Computed values

At the r²SCAN shifted to the HSE06 gap level, LiSnO(AsO₄) [C2/c] shows a principal refractive index at 589 nm (axis close to the bc-plane normal) of 1.73, a refractive index nb at 589 nm of 1.78 and a refractive index at 3° from [001] at a wavelength of 589 nm of 1.78.
According to r²SCAN+rVV10, Hf₃Po₂ [I4/mmm] has an unscreened plasma energy of the conduction electrons of 2.99 eV, a minimum Drude plasma frequency over polarization directions of 1.17 eV, a lowest plasmon energy of 17.77 eV, an opaque-surface solar absorptance α_sol of 59 %, a visible light transmittance of a 10 nm film of 34 % and a hyperbolic bandwidth of 0.23 eV.
At the r²SCAN level, Ba₂Sn₂Ge [C2/m] shows a volume-normalized absorption cross section of a small nanosphere in water (400–700 nm) of 13 μm²/μm³ and a volume-normalized absorption cross section of a small nanosphere in water (700–1350 nm) of 5.1 μm²/μm³.
At the r²SCAN+rVV10 shifted to the HSE06 gap level, Rb₂K₂HgSb₂ [R-3m] shows a refractive index in the long-wavelength limit of 2.42, an ε_inf of 5.88, an index of refraction n for 589 nm light of 3.26, an optical birefringence (λ → ∞) of 0.786, a Δn(589 nm) of 1.728 and a direct absorption onset at α = 1 μm⁻¹ of 2.00 eV.
At the r²SCAN+rVV10 level, C₅H₆N₂O₄ [P-1] shows an electron DOS effective mass of 4.9 m₀, an electron effective density of states (Nc) at 300 K of 2.7e+20 per cm³, an energy difference between the first and second conduction bands of 0.07 eV, a hole eff. mass of 29 m₀, a density of states effective mass of holes of 16 m₀ and a hole effective density of states (Nv) at 300 K of 1.6e+21 per cm³.
At the r²SCAN level, ε-iron monosilicide [P2₁3] shows an iron electric field gradient (Vzz) of -2.43 ×10²¹ V/m², a quadrupole asymmetry parameter for iron of 0.61, a silicon electric field gradient (Vzz) of -3.28 ×10²¹ V/m² and a quadrupole asymmetry parameter for silicon of 0.30.
At the r²SCAN+rVV10 level, Ba₅SnI₄ [I4/m] shows a ΔEf of -1.53 eV atom⁻¹.
According to r²SCAN, Y₄Pd₂O [P2₁/m] has a per-atom electron population of the occupied Y(4d) states of 1.8, an EF-referenced center of mass of the occupied Y 4d partial DOS of -2.16 eV, a per-atom electron population of the occupied Pd(4d) states of 9.3, an EF-referenced center of mass of the occupied Pd 4d partial DOS of -3.47 eV, a per-atom electron population of the occupied O(2p) states of 4.8 and an EF-referenced center of mass of the occupied O 2p partial DOS of -5.82 eV.
According to r²SCAN, BaNi₂Ga₂ [Fddd] has a Ba 5d partial density of states at the Fermi level per eV per Ba atom of 0.53, a Ni 3d partial density of states at the Fermi level per eV per Ni atom of 0.54, a Ga 4s partial density of states at the Fermi level per eV per Ga atom of 0.064 and a Ga 4p partial density of states at the Fermi level per eV per Ga atom of 0.52.
According to r²SCAN+rVV10, La₄GeBiS₂ [P2/m] has a mean atoms-in-molecules (AIM) charge on La of 1.59 e, a mean atoms-in-molecules (AIM) charge on Ge of -1.86 e, a mean atoms-in-molecules (AIM) charge on Bi of -1.54 e and a mean atoms-in-molecules (AIM) charge on S of -1.48 e.
At the r²SCAN+rVV10 level, C3H8AgN5S3 [C2/c] shows a convex hull distance ΔE_hull of 57 meV atom⁻¹, a cohesion energy of 4.09 eV atom⁻¹ and a volumetric mass density of 2.24 g/cm^3.
At the r²SCAN level, Fe6Ni5Pt [Cmmm] shows a size of the spin moment per iron atom with spin-orbit interaction included of 2.99 μB, a size of the spin moment per nickel atom with spin-orbit interaction included of 0.78 μB, a size of the spin moment per platinum atom with spin-orbit interaction included of 0.36 μB and a net spin moment with SOC of 21.11 μB per formula unit.
According to r²SCAN+rVV10, CsHgSbTe3 [Cmc21] has a convex hull distance ΔE_hull of 0.0 meV atom⁻¹, a cohesion energy of 2.48 eV atom⁻¹, a volumetric mass density of 6.34 g/cm^3 and a formation energy with SOC of -0.511 eV atom⁻¹.
According to r²SCAN, Ba₃CuOs₂O₉ [C2/m] has a volume of 13.3 Å3/atom.
At the HSE level, Mn2TiS6 [C2/m] shows a calculated smallest direct band-gap energy Eg,dir of 0.82 eV.
At the r²SCAN level, Sr₂BiRhO₆ [C2/m] shows a magnitude of CQ(Bi) of 11.0 MHz, a highest zero-field quadrupole resonance frequency of the Bi nuclei of 1.74 MHz, a rhodium electric field gradient (Vzz) of 5.61 ×10²¹ V/m² and a quadrupole asymmetry parameter for rhodium of 0.90.